DFT results

DFT (r2SCAN) gives a Li-on-Mg substitution (Li_{Mg}) (site 1 of 2) in ordered Mg0.8Zn0.2O [C2/m, #12] (25% Li-doped) a net spin moment of the cell of 1 μB and a largest spin moment on one atom of 0.296 μB.
DFT-LDA predicts that a (11-20)-oriented RbScO2 surface [R-3m, #166] (film thickness 4.8 Å) has a surface energy of 1.25 J/m2.
MACE-MPA-0 (machine-learned potential) predicts that a neutral Ga-site vacancy (V_{Ga}) (next to 4 P) in Ga3P2As [I-4m2, #119] (30-atom supercell, elemental reference states) has a formation energy of 2.85 eV.
DFT (PBEsol) gives Pt3Rh5 [I4/mmm, #139] a volume of 14.1 Å³/atom.
DFT (r2SCAN) predicts that a (11-20)-oriented InBNP surface [P3m1, #156] (film thickness 8.4 Å) has an ionization energy of 4.94 eV.
DFT (PBE) gives a (100)-oriented Ga3Al2AsSb4 surface [Imm2, #44] (film thickness 4.3 Å) a theoretical smallest direct gap of 0.827 eV.
DFT (r2SCAN) gives a P-on-Te substitution (P_{Te}) (10-fold site) in K5Te3 [P-1, #2] (1-in-12 replacement) (remark: doubtful: it includes the strain energy of another functional's geometry) a substitution energy of 2.95 eV.
r²SCAN+SOC predicts that Al6GaBP8 [F-43m, #216] has an energy of mixing from Al3GaP4 and Al3BP4 in the P-43m structure of 21.82 meV/atom.
DFT (PBEsol) predicts that a Se-on-I substitution (Se_{I}) in BaScO2I [C2/c, #15] (1-in-6 replacement) has a theoretical widest gap near the Fermi level of 2.314 eV and a theoretical gap between filled and empty levels of 0.060 eV.
GLLB-SC predicts that Mg4Zn4Te5Se3 [Pm, #6] has a mean electron effective mass of 0.16 m_e.
DFT (r2SCAN) predicts that a W-on-Mo substitution (W_{Mo}) in NbMoN2 [P-6m2, #187] (1-in-9 replacement) has a substitution energy of 0.37 eV.
DFT (r2SCAN) gives a (11-20)-oriented B4 MgO surface (film thickness 9.9 Å) an ionization energy of 5.87 eV. Experiment gives MgO (Fm-3m) an ionisation energy of 6.7 eV (MIES).